DFT results

ωB97M-V//ωB97X-D3(BJ) gives the gas-phase silylation Ir(EtCp)(cod) + SiH4 → Ir(SiH3)(cod) + EtCpH (EtCpH: 1-ethylcyclopentadiene, cod: 1,5-cyclooctadiene) (remark: not checked against measurements) an enthalpy change from reactants to products at 298 K of 212.9 kJ mol⁻¹, a ΔG_r at 1 bar and 100 °C of 187.2 kJ mol⁻¹, a ΔG_r at 1 bar and 200 °C of 180.0 kJ mol⁻¹, a ΔG_r at 1 bar and 300 °C of 172.7 kJ mol⁻¹ and a ΔG_r at 1 bar and 400 °C of 165.4 kJ mol⁻¹.